First-principles data

crystal & symmetry & system & theory & remark & result \\
\hline
alpha-alumina & - & Ca_{Al}–F_{O}, charge +1, spin 1/2, about C1 symmetry, nucleus: F with 2 Al at 1.83 to 1.99 Å and 1 Ca at 2.10 Å, part of the defect, 5.73 Å from the atom with the most spin & DD-PBE0 on HSE06 geometries & - & Fermi contact hyperfine constant for ¹⁹F -0.81 MHz; anisotropic ¹⁹F hyperfine constant b (A∥ = a + 2b) 0.90 MHz; atomic spin population (Voronoi partitioning) 0.000 electrons \\
rutile tin dioxide & - & F_{O}–Ga_{Sn}, charge +1, spin 1/2, about Cs symmetry, nucleus: F with 2 Sn at 2.14 to 2.15 Å and 1 Ga at 2.36 Å, part of the defect, 3.17 Å from the atom with the most spin & HSE06 & in a test radical the isotropic part was over 25% off the all-electron value & Fermi contact hyperfine constant for ¹⁹F -4.06 MHz; anisotropic ¹⁹F hyperfine constant b (A∥ = a + 2b) 1.28 MHz \\
monoclinic ZrO2 & P21/c & Nb on Zr's site next to interstitial F, charge -2, spin 1, about C1 symmetry, nucleus: F with 3 Zr at 2.20 to 2.40 Å and 5 O at 2.30 to 2.53 Å, part of the defect, 3.28 Å from the atom with the most spin & r2SCAN on HSE06 geometries & in a test radical the isotropic part was over 25% off the all-electron value & Fermi contact hyperfine constant for ¹⁹F 2.65 MHz; anisotropic ¹⁹F hyperfine constant b (A∥ = a + 2b) 2.80 MHz \\
alpha-gallium nitride & - & Zn_{Ga}–F_{i}, charge -1, spin 1/2, about Cs symmetry, nucleus: F with 1 Zn at 1.96 Å, 1 N at 2.19 Å and 2 Ga at 2.20 Å, part of the defect, 2.19 Å from the atom with the most spin & DD-PBE0 on HSE06 geometries & - & Fermi contact hyperfine constant for ¹⁹F 246 MHz; anisotropic ¹⁹F hyperfine constant b (A∥ = a + 2b) 145 MHz; atomic spin population (Voronoi partitioning) 0.072 electrons \\
zircon-type ZrSiO4 & - & F_{O}–La_{Zr}, charge +1, spin 1/2, about C1 symmetry, nucleus: F with 1 Si at 1.65 Å, 1 La at 2.41 Å and 1 Zr at 2.48 Å, part of the defect, 5.44 Å from the atom with the most spin & PBEsol on HSE06 geometries & the defect's images may have set the spin's place; in a test radical the isotropic part was over 25% off the all-electron value & Fermi contact hyperfine constant for ¹⁹F -0.23 MHz; anisotropic ¹⁹F hyperfine constant b (A∥ = a + 2b) 0.37 MHz \\
hafnium oxide (HfO2) & Pca21 & F_{O}–Mg_{Hf}, charge 0, spin 1/2, on the O site with 3 Hf at a mean 2.10 Å, about C1 symmetry, nucleus: F with 2 Hf at 2.10 to 2.22 Å and 1 Mg at 2.33 Å, part of the defect, 3.06 Å from the atom with the most spin & PBEsol on HSE06 geometries & this charge is never the stable one; the electron may be partly the host's own; in a test radical the isotropic part was over 25% off the all-electron value & Fermi contact hyperfine constant for ¹⁹F -2.86 MHz; anisotropic ¹⁹F hyperfine constant b (A∥ = a + 2b) 3.40 MHz \\
HZO (HfZrO4) & Pc & F_{O}–Ti_{Hf}, polar orthorhombic phase, Hf and Zr in alternate (001) planes, charge 0, spin 1/2, on the O site with 2 Hf and 1 Zr at a mean 2.11 Å, about C1 symmetry, nucleus: F with 1 Ti at 2.15 Å, 1 Hf at 2.27 Å and 1 Zr at 2.29 Å, part of the defect, 2.15 Å from the atom with the most spin & PBEsol on HSE06 geometries & in a test radical the isotropic part was over 25% off the all-electron value & Fermi contact hyperfine constant for ¹⁹F -7.11 MHz; anisotropic ¹⁹F hyperfine constant b (A∥ = a + 2b) 11.3 MHz \\
zinc-blende SiGe & F-43m & F_{i}–O_{i}, an ordered alloy, charge 0, spin 1/2, about Cs symmetry, nucleus: F with 1 Si at 1.69 Å, part of the defect, 4.48 Å from the atom with the most spin & DD-PBE0 on HSE06 geometries & this charge is never the stable one; sensitive to the k-mesh & Fermi contact hyperfine constant for ¹⁹F 16.0 MHz; anisotropic ¹⁹F hyperfine constant b (A∥ = a + 2b) 16.0 MHz; atomic spin population (Voronoi partitioning) 0.010 electrons \\